Calculated properties

AuBi2Sb (R-3m)
functional: PBEsol
remark: without LO-TO splitting
ω_max(Γ): 114 cm^-1

Sr3AlO (Pm-3m)
functional: r²SCAN
ν (Hill average): 0.279
longitudinal wave velocity of the polycrystalline aggregate: 4.465 km/s
isotropic aggregate VS: 2.471 km/s
elastic Debye temperature θD: 270.9 K

AuGaS2 (Cc)
functional: PET-MAD-S 1.6+D3(BJ) (machine-learned potential)
E_form: -0.57 eV per atom

LuAuAl (P31m), aluminum-site zinc (Zn_Al), 1 in 9
functional: HSE06
remark: doubtful: it includes the strain energy of another functional's geometry
ΔE_sub: 0.52 eV

RuAl2 (I4/mmm), aluminum-site platinum (Pt_Al), 1 in 18
functional: PBEsol
remark: doubtful
ΔE_sub: 0.37 eV

Mn3Al9Si (P63/mmc)
functional: PET-OMat-S (machine-learned potential)
E_form: -0.30 eV per atom

BeHgS2 (Pna21), (100) surface, 16.0 Å film
functional: r2SCAN+SOC
remark: doubtful: it includes the strain energy of another functional's geometry
specific surface energy: 0.36 J m⁻²

Rb2ZnAsH (P21/m)
functional: evGW@r2SCAN
calculated largest gap near EF: 3.095 eV
calculated energy of the lowest unoccupied state relative to the highest occupied state: 3.095 eV

Nb3WMo2 (Cm), (010) slab, 4.8 Å film
functional: r²SCAN
specific surface energy: 3.17 J m⁻²

MnNi2Al4 (R-3m), Cu substituting for Ni, 1 in 8
functional: HSE06
remark: doubtful: it includes the strain energy of another functional's geometry
ΔE_sub: 1.42 eV

1T-SiTe2, tellurium-site bismuth (Bi_Te), 1 in 36
functional: r2SCAN+D3(BJ)
unit-cell edge length a: 3.776 angstrom
lattice parameter c: 6.741 angstrom
average distance from the dopant site to its 3 nearest neighbors: 2.840 angstrom
relative change in mean atomic volume: -0.173 %

Cu2SnP2 (P-3m1)
functional: optPBE-vdW
density of states within about 0.2 eV of the Fermi energy: 0.439 states/eV per atom

Rh2CuAl8 (C2/m), neutral copper on the rhodium site (Cu_Rh), 33-atom cell, from the pure elements
functional: r2SCAN+rVV10+SOC
formation enthalpy: 2.04 eV

PbSn3SeS3 (Cm)
functional: LDA
electron band mass: 0.19 mₑ

LaAg8Zn4 (I4/mmm), silver-site magnesium (Mg_Ag) (12-fold site), 12.5% Mg
functional: PBEsol
density of states within about 0.4 eV of the Fermi energy: 0.401 states/eV per atom

Ti4AlC2S (P-6m2), (11-20) slab, 7.8 Å film
functional: r²SCAN
specific surface energy: 2.41 J m⁻²

ScRh3C (Pm-3m), neutral rhodium on the scandium site (Rh_Sc), 35-atom cell
functional: HISS
remark: doubtful: the moment doesn't fit the electron count, so bands are partly filled on this k-mesh
calculated energy of the lowest unoccupied state relative to the highest occupied state: 0.000 eV
cell spin magnetic moment: 2.75 Bohr magnetons
maximum local spin moment: 1.740 Bohr magnetons

CrIr (Pmma), (100) surface, 8.3 Å film
functional: rMS-RPBEl
WF: 4.89 eV

WAlO4 (Cmmm), (100) slab, 9.5 Å film
functional: WC
WF: 7.07 eV

ZrTiSiGe (Pm), (010) slab, 9.2 Å film
functional: vdW-DF3-opt2
calculated band gap: 0.00 eV

NiAgCu2Al6 (Cm), (010) slab, 8.2 Å film
functional: LDA
density of states within about 0.2 eV of the Fermi energy: 0.279 states/eV per atom

TiNbMo14 (Cmmm), neutral molybdenum vacancy (V_Mo) (site 6 of 6), 32-atom cell
functional: r²SCAN
mean radial shift ⟨Δr⟩ of the defect's first neighbours (negative if inward): -0.024 angstrom
greatest distance moved by any host atom: 0.060 angstrom

Rb2LiCrI6, slab cut parallel to the (10-10) plane, about 14 Å thick (on the ordered crystal's own axes), with Br for the outermost I
functional: HSE03
maximum local spin moment: 3.118 Bohr magnetons

Mn2AlSi (P4/mmm), As substituting for Si, 1 in 8
functional: r²SCAN
density of states within about 0.4 eV of the Fermi energy: 0.735 states/eV per atom
spin polarization around the Fermi energy: -78.29 %
cell spin magnetic moment: 20.73 Bohr magnetons
maximum local spin moment: 1.444 Bohr magnetons

NbTe2 (P-6m2), 2D form, 1 layer
functional: LDA
density of states within about 0.2 eV of the Fermi energy: 1.038 states/eV per atom

Cd2HgS3 (Cmc21), (010) slab, 10.8 Å film
functional: HSE06
calculated Eg (direct): 2.073 eV

Ba3CaRu2O9 (P-3m1), ruthenium-site iron (Fe_Ru), 25% Fe
functional: HSEsol
density of states within about 0.4 eV of the Fermi energy: 0.000 states/eV per atom
cell spin magnetic moment: 0.000 Bohr magnetons
maximum local spin moment: 2.647 Bohr magnetons

Cu2ZnSnS4 (I-42m), zinc-site palladium (Pd_Zn), 1 in 4
functional: r2SCAN+rVV10
ΔE_sub: 1.93 eV

Sc5Si2Te2 (Cmce), (001) slab, 10.8 Å film
functional: r²SCAN
density of states within about 0.2 eV of the Fermi energy: 0.933 states/eV per atom

InSn3 (I4/mmm), (100) surface, 7.0 Å film
functional: HISS
calculated band gap: 0.00 eV

Cs2PbF6 (P-3m1), (11-20) surface, 12.8 Å film
functional: HSEsol
valence band maximum below the vacuum level: 9.45 eV

Ca2Cu4GaSi3 (P-4m2)
functional: mBEEF
density of states within about 0.4 eV of the Fermi energy: 0.386 states/eV per atom